With GGA-PBEsol, we obtain for CoGa2 (Cmcm) a lowest optical phonon at the zone centre (negative if imaginary) of 71.34 cm⁻¹.
With GGA-PBEsol, we obtain for tetragonal Al3 Ni1 Pt1 Ru1 (P4mm) a lowest optical phonon at the zone centre (negative if imaginary) of 96.37 cm⁻¹.